First-principles data

Compound	Space group	Case	Theory	Remark	Result
the gas-phase reaction Al(CH3)BrCl → AlCl + CH3Br	-	-	CCSD(T)//PBE0-D3(BJ)	the same calculation in ωB97M-V missed its lab check on main-group barriers	activation enthalpy at 298 K (one step) 420.0 kJ/mol
Si3N4(0001) (β phase, NH2: 6.0 nm⁻², NH: 6.0 nm⁻²)	-	surface N atom (bonded to 3 H and Si; donating an H bond to N, donating 2 H bonds to O; level with the adsorbate-free surface's top heavy atom) beside reacted acetylacetone (enol) (split into C5H7O2 (with no bond to the surface) and H (on N)), adsorbate coverage of 0.67 per nm²	r²SCAN ΔSCF on r²SCAN+rVV10 geometries	its lab check passed, but had no case like this; other products may be lower	core-level N 1s binding energy (from the vacuum level of the adsorbate-free surface, calibrated to one measured line) 403.69 eV; core-level N 1s binding-energy shift (relative to the substrate's own line) 3.27 eV; initial-state part of the N 1s shift (relative to the substrate's own line) 2.27 eV; final-state (screening) part of the N 1s shift (relative to the substrate's own line) 1.00 eV
vapor-phase conversion of Ga(CH3)3 and SiH2Cl2 into GaH(CH3)2 and SiHCl2CH3 by exchange of ligands	-	-	ωB97M-V//ωB97X-D3(BJ)	not checked against measurements	reaction enthalpy at 298 K -28.3 kJ/mol; Gibbs energy of reaction at 100 °C and 1 bar -29.8 kJ/mol; Gibbs energy of reaction at 200 °C and 1 bar -30.7 kJ/mol; Gibbs energy of reaction at 300 °C and 1 bar -31.7 kJ/mol; Gibbs energy of reaction at 400 °C and 1 bar -32.8 kJ/mol
the reaction Ir(cyclo[C(CHCH3)CHCHCHCH])(cod)* → Ir(cod)* + cyclo[C(CHCH3)CHCHCHCH]* on Ir(211)	-	cod: 1,5-cyclooctadiene	RPBE//rev-vdW-DF2	the barrier may be far too high, as the path may not begin at the reactant's lowest pose	activation barrier from the adsorbed reactant 0.77 eV
SiCl3I/TiSi(210) (Si termination, lattice parameters b < c < a)	-	-	RPBE//rev-vdW-DF2	the same calculation in rev-vdW-DF2 missed its lab check	adsorption energy (negative if bound) 0.01 eV; formation energy (against HCl(g), SiH4(g), HI(g) and H2(g)) -2.60 eV
gas-phase reaction Zn(OAc)2 → Zn(OAc) + OAc	-	-	a collision-limit estimate on PBE0-D3(BJ)	not checked against measurements	log10 of an upper bound on the high-pressure rate constant in s⁻¹ (200 °C) -25.5; log10 of an upper bound on the high-pressure rate constant in s⁻¹ (300 °C) -17.5; log10 of an upper bound on the high-pressure rate constant in s⁻¹ (400 °C) -12.0
α-AlF3(01-12) at its fivefold-coordinated site	-	reaction Al* + 3 F* + 2 THF(g) → Al vacancy + AlF3(THF)2(g) at a top Al atom (originally bonded to 5 F), 1.92 nm² surface cell	rev-vdW-DF2//r²SCAN+rVV10	not checked against measurements	overall reaction energy per atom removed 2.50 eV
Ru on Al's site in a stack of amorphous Al2O3 between Ru(0001) electrodes	-	2.0 Å from the outermost electrode layer at interface 1, site with 3 O + 2 Ru nearest neighbours, areal density 10.5×10¹³ cm⁻²	HSE06	one site in one model; includes a false magnetism of the electrode; far spins add noise; a hybrid's energy for a metal is a doubtful reference; not checked against measurements	formation energy at the electrode's Fermi level (against hcp Ru and fcc Al) 4.63 eV
non-polar orthorhombic (Pbcn) HfO2 with Al on 12.5% of the cation sites and compensating vacancies on 3.12% of the O sites, with the dopants filling adjacent cation planes in turn, normal to the polar phase's a axis	-	unstrained Hf28Al4O62 supercell	r²SCAN+rVV10	-	volume per cation site 35.15 Å³
the gas-phase dissociation WO2(NH2)2⁺ → WO2(NH2)⁺ + NH2	-	-	ωB97M-V//ωB97X-D3(BJ)	not checked against measurements	dissociation energy at 0 K 3.14 eV
one W atom on free-standing monolayer 1H-MoS2 with O in place of one S of the upper face	-	where it lands from below	r²SCAN+rVV10	the atom pulls one of the sheet's from its place	Bader charge of W 1.06 e; Hirshfeld moment of W 0.00 μB; net spin moment 0 μB; shortest W-S distance 2.14 Å; shortest W-Mo distance 2.60 Å
surface-fluorinated β-Ga2O3(010), 11.6 F nm⁻²	-	reaction Ga* + 3 F* + Ga(NMe2)3(g) → Ga vacancy + GaF2(NMe2)(g) + GaF(NMe2)2(g) at a top Ga atom (originally bonded to 3 F and 2 O), 1.37 nm² surface cell	ωB97M-V//r²SCAN+rVV10	r2SCAN+rVV10 missed its lab check on which materials etch; the surface is metastable, as it has a lower form	overall reaction energy per atom removed 4.42 eV
ScI_ad on the Al3Sc(111) facet terminated by both Al and Sc in the presence of 13.8 preadsorbed aluminum atoms per nm²	-	surface cell area 1.16 nm²	rev-vdW-DF2	-	shortest bond from adsorbate Sc to surface Al 2.73 Å; shortest bond from adsorbate I to surface Al 3.12 Å; Sc-I bond length within the adsorbate 2.77 Å
H loss from CHOH* to give COH* and H* on Si-terminated C49-TiSi2(021) (a axis shortest, b axis longest)	-	-	r²SCAN+rVV10//rev-vdW-DF2	not checked against measurements	reaction energy (each species adsorbed separately) -0.11 eV
BCl3 adsorbed on the clean m-HfO2(-111) surface	-	adsorbed as the whole molecule, 0.76 per square nanometre	r²SCAN+rVV10	not checked against measurements	adsorption energy (negative if bound) -2.95 eV
Hf3P2	Pnma	structure optimized with r2SCAN, axes chosen so that a > c > b	r2SCAN	-	mean Fermi velocity 3.52 ×10⁵ m/s
reaction Co(CO)3(NO)(g) + 2 SiH3CH3(g) → CoSi2(s) + HCN(g) + 4 CO(g) + 11/2 H2(g)	-	-	ωB97M(2) with measured sublimation enthalpies and rev-vdW-DF2's formation energy of the solid	the same calculation in ωB97M-V missed its lab check	reaction enthalpy at 298 K 3.07 eV
slab model of the antipolar orthorhombic Pbca Hf0.5Zr0.5O2 (100) surface (free-standing, 5 cation layers)	-	indices based on a 10.0 × 5.2 × 5.1 Å unit cell, layered Hf/Zr ordering, bare surfaces	r²SCAN+rVV10	not checked against measurements	mean bond length in cation layer 1 (counted from the face with the higher vacuum level) 2.054 Å; mean bond length in cation layer 2 (counted from the face with the higher vacuum level) 2.152 Å; mean bond length in cation layer 3 (counted from the face with the higher vacuum level) 2.142 Å; mean bond length in cation layer 4 (counted from the face with the higher vacuum level) 2.138 Å; mean bond length in cation layer 5 (counted from the face with the higher vacuum level) 2.080 Å
silicon dioxide	P3_121	alpha-quartz lattice, isotropic in-plane tensile strain on (0001), stress-free in the perpendicular direction	r2SCAN	-	strain normal to the plane (at 14% biaxial strain) -12.3 %; strain normal to the plane (at 16% biaxial strain) -15.3 %; strain normal to the plane (at 18% biaxial strain) -18.5 %; strain normal to the plane (at 20% biaxial strain) -21.9 %; strain normal to the plane (at 22% biaxial strain) -25.2 %; strain normal to the plane (at 24% biaxial strain) -28.6 %
zinc-blende silicon carbide	-	Fe_Si, charge state q = 0	HSE06	from a small supercell, whose images affect the defect strongly	distance from Fe to C (the 4 nearest C) 1.89 Å; stretching force constant between Fe and C (the 4 nearest C) 10.3 eV/Å²
SiCl4(ads) on clean Ru(0001)	-	adsorbed as the whole molecule, 0.99 per square nanometre	rev-vdW-DF2	at best metastable, as a reacted form is lower in r2SCAN+rVV10	shortest bond from adsorbate Cl to surface Ru 2.64 Å
ZrSi2-type Ge2Lu	-	r²SCAN geometry, c < a < b setting	HSE06	-	ballistic conductance per area (across the (001) plane) 0.718 ×10¹⁵ S/m²; ballistic conductance per area (across the (100) plane) 0.610 ×10¹⁵ S/m²; ballistic conductance per area (across the (010) plane) 0.386 ×10¹⁵ S/m²; ballistic conductance per area (across the (110) plane) 0.603 ×10¹⁵ S/m²; ballistic conductance per area (across the (101) plane) 0.641 ×10¹⁵ S/m²; ballistic conductance per area (across the (011) plane) 0.707 ×10¹⁵ S/m²
amorphous form of InGaZnO4	-	O atom (bonded to 2 In and 2 Ga; 2.67 Å from the defect) at an O vacancy holding one H (charge -1; as H on metal; the missing O was bonded to 1 In, 1 Ga and 1 Zn; nearest metals In at 1.9 Å, Ga at 2.1 Å, Zn at 2.1 Å, Ga at 2.8 Å and Ga at 3.2 Å)	r2SCAN	such values missed their lab check; a learned potential made the glass; it may ionize in a larger cell; metals trap two of the electrons, and in HSE06 such forms are almost never as stable as charge +1	quadrupole coupling C_Q of ¹⁷O 2.55 MHz; field-gradient asymmetry η 0.61
nitrogen–mercury neutral-atom pair in isolation	-	head-on impact, CM-frame energies, lowest electronic state obtained	scalar-relativistic ωB97M-V	not checked against measurements	distance of closest approach (at 1000 eV) 0.4796 Å; distance of closest approach (at 3000 eV) 0.3208 Å
silicon	-	Zn_i, q = +1, 1 unpaired spin	HSE06	-	distance from Zn to Si (the 4 nearest Si) 2.46 Å; stretching force constant between Zn and Si (the 4 nearest Si) 4.2 eV/Å²; distance from Zn to Si (the 5th to 10th nearest Si) 2.75 Å; stretching force constant between Zn and Si (the 5th to 10th nearest Si) 1.6 eV/Å²
reaction NiCl2(PH3)(g) + e⁻ → NiCl2⁺(g) + PH3(g) + 2e⁻	-	-	ωB97M-V//ωB97X-D3(BJ)	not checked against measurements; a ground state's spin is unsure; spin-contaminated	thermochemical threshold energy at 0 K 12.15 eV
an isolated pair of neutral Li and Y atoms	-	lowest electronic state found, spin-unrestricted	scalar-relativistic r²SCAN	-	expectation value of S² (0.35 Å apart) 6.01; expectation value of S² (0.4 Å apart) 6.01; expectation value of S² (0.45 Å apart) 2.01; expectation value of S² (0.5 Å apart) 2.01; expectation value of S² (0.6 Å apart) 2.02; expectation value of S² (0.7 Å apart) 2.02
LaF3 (0001)	-	reaction La(NMe2)* + F* + HNMe2(g) → La(NMe2)2* + HF(g) at a top La atom (originally bonded to 9 F), 1.33 nm² surface cell	rev-vdW-DF2//r²SCAN+rVV10	not checked against measurements; a state may be metastable	reaction energy of the ligand's uptake 1.71 eV
gas-phase dissociation InMe2(OAc) → InMe(OAc) + CH3	-	-	PBE0-D3(BJ)//ωB97X-D3(BJ)	not checked against measurements	bond dissociation energy at 0 K 2.68 eV
bare (111) face of copper	-	reaction PhCOOH → C7H5O2* + H* (by C-H scission; PhCOOH = benzoic acid), in-plane cell area 0.88 nm², pressure of the gas 10 Pa	transition-state theory on optB88-vdW//r²SCAN+rVV10	r2SCAN+rVV10 missed its lab check on sticking probabilities; with estimated vibrations	log10 of the rate constant of the reaction from the adsorbed state in s⁻¹ (250 °C) -2.8
adsorbate-free Co (0001) facet	-	C atom (in C4H9S; bonded to 2 H and 2 C; one of 2 alike) of reacted BuSH (split into C4H9S (on Co) and H (on Co)), adsorbate coverage of 1.19 per nm²	r²SCAN ΔSCF on r²SCAN+rVV10 geometries	not checked against measurements; other products may be lower; the hole is probably overscreened in this small cell	core-level C 1s binding-energy shift (relative to C bonded to 2 H and 2 C in gaseous BuSH, 1.52 and 1.53 Å from its heavy neighbours, after adding the adsorbate-free surface's work function) -1.04 eV; final-state (screening) part of the C 1s shift (relative to C bonded to 2 H and 2 C in gaseous BuSH, 1.52 and 1.53 Å from its heavy neighbours, after adding the adsorbate-free surface's work function) -1.78 eV
amorphous Ga-Zn-O with Ga:Zn = 5:1	-	Ga atom (bonded to 4 O at 1.80 to 1.89 Å) (the higher in coupling of 2 such), defect-free, melt-quenched sample 2	LAK on r²SCAN geometries	such values missed their lab check; a learned potential made the glass	quadrupole coupling C_Q of ⁷¹Ga -14.8 MHz